1. NbAu5 (Cmmm): PBEsol+DMFT largest paramagnetic-state d-shell local moment at long times 0.637 μB, highest instantaneous on-site magnetic moment of the d electrons 1.899 μB, mass enhancement m*/m 1.341
2. L12 titanium trialuminide: PBEsol+DMFT largest paramagnetic-state d-shell local moment at long times 0.173 μB, highest instantaneous on-site magnetic moment of the d electrons 1.655 μB, mass enhancement m*/m 1.131
3. anti-NiAs-type niobium(III) nitride, under 10 GPa pressure: PBEsol+DMFT largest paramagnetic-state d-shell local moment at long times 0.000 μB, highest instantaneous on-site magnetic moment of the d electrons 1.565 μB, mass enhancement m*/m 1.070
4. MnCo2Ga3 (P4/mmm, #123): PBEsol+DMFT largest paramagnetic-state d-shell local moment at long times 2.375 μB, highest instantaneous on-site magnetic moment of the d electrons 2.856 μB
5. Mo4Al3 (I4/mmm, #139): PBEsol+DMFT largest paramagnetic-state d-shell local moment at long times 0.137 μB, highest instantaneous on-site magnetic moment of the d electrons 1.757 μB, mass enhancement m*/m 1.128
6. SrV2O6 (strontium metavanadate) (C2/m, #12): PBEsol+DMFT largest paramagnetic-state d-shell local moment at long times 0.000 μB, highest instantaneous on-site magnetic moment of the d electrons 1.464 μB
7. Y3RhAl3Ge2 (P-62m, #189): PBEsol+DMFT largest paramagnetic-state d-shell local moment at long times 0.006 μB, highest instantaneous on-site magnetic moment of the d electrons 1.173 μB, mass enhancement m*/m 1.012
8. Mn2FeSn (F-43m, #216): PBEsol+DMFT largest paramagnetic-state d-shell local moment at long times 3.467 μB, highest instantaneous on-site magnetic moment of the d electrons 3.639 μB
9. NiN (F-43m): PBEsol+DMFT largest paramagnetic-state d-shell local moment at long times 0.144 μB, highest instantaneous on-site magnetic moment of the d electrons 1.277 μB, mass enhancement m*/m 1.287
10. MnCo2AgN (P4/mmm, #123): PBEsol+DMFT largest paramagnetic-state d-shell local moment at long times 3.526 μB, highest instantaneous on-site magnetic moment of the d electrons 3.691 μB
11. Ta2CrCo (Fm-3m, #225): PBEsol+DMFT largest paramagnetic-state d-shell local moment at long times 0.674 μB, highest instantaneous on-site magnetic moment of the d electrons 1.778 μB, mass enhancement m*/m 1.806
12. CrSi2 (chromium disilicide) (Fddd, #70): PBEsol+DMFT largest paramagnetic-state d-shell local moment at long times 0.083 μB, highest instantaneous on-site magnetic moment of the d electrons 1.824 μB
13. TiVW2 (P4/mmm, #123): PBEsol+DMFT largest paramagnetic-state d-shell local moment at long times 0.175 μB, highest instantaneous on-site magnetic moment of the d electrons 1.770 μB, mass enhancement m*/m 1.095
14. Na2Rh (Fm-3m, #225): PBEsol+DMFT largest paramagnetic-state d-shell local moment at long times 0.898 μB, highest instantaneous on-site magnetic moment of the d electrons 1.041 μB, mass enhancement m*/m 7.815
15. ordered Mo0.5W0.5Pt5 (C2/m, #12): PBEsol+DMFT largest paramagnetic-state d-shell local moment at long times 0.305 μB, highest instantaneous on-site magnetic moment of the d electrons 1.821 μB, mass enhancement m*/m 1.046
16. K2TiRuO6 (Amm2): PBEsol+DMFT largest paramagnetic-state d-shell local moment at long times 0.301 μB, highest instantaneous on-site magnetic moment of the d electrons 1.690 μB, mass enhancement m*/m 1.285
17. Pb3FeNb2O9 (P-3m1), on the lattice of Ba3FeNb2O9: PBEsol+DMFT largest paramagnetic-state d-shell local moment at long times 3.812 μB, highest instantaneous on-site magnetic moment of the d electrons 3.845 μB
18. Zr3IrZnNiAl3 (P-6, #174): PBEsol+DMFT largest paramagnetic-state d-shell local moment at long times 0.000 μB, highest instantaneous on-site magnetic moment of the d electrons 0.997 μB, mass enhancement m*/m 1.017
19. Ca2CuO3 (Immm), +2% biaxial strain in the (100) plane, other dimensions held: PBEsol+DMFT largest paramagnetic-state d-shell local moment at long times 0.771 μB, highest instantaneous on-site magnetic moment of the d electrons 0.913 μB
20. Mn2P (I4/mcm), +2.4% shear strain between [001] and [110]: PBEsol+DMFT largest paramagnetic-state d-shell local moment at long times 0.760 μB, highest instantaneous on-site magnetic moment of the d electrons 2.081 μB, mass enhancement m*/m 1.880
21. ScV2Al4 (I4/mmm, #139): PBEsol+DMFT largest paramagnetic-state d-shell local moment at long times 0.319 μB, highest instantaneous on-site magnetic moment of the d electrons 1.952 μB, mass enhancement m*/m 1.270
22. Mn3CuN (manganese copper nitride) (P-4m2, #115): PBEsol+DMFT largest paramagnetic-state d-shell local moment at long times 2.445 μB, highest instantaneous on-site magnetic moment of the d electrons 2.956 μB
23. CoPt3Al4 (R3, #146), under 6 GPa pressure: PBEsol+DMFT largest paramagnetic-state d-shell local moment at long times 0.464 μB, highest instantaneous on-site magnetic moment of the d electrons 1.390 μB, mass enhancement m*/m 1.413
24. VSe (vanadium(II) selenide) (P63/mmc, #194), +2% strain applied along the [0001] axis: PBEsol+DMFT (remark: not the ground state) largest paramagnetic-state d-shell local moment at long times 2.960 μB, highest instantaneous on-site magnetic moment of the d electrons 3.107 μB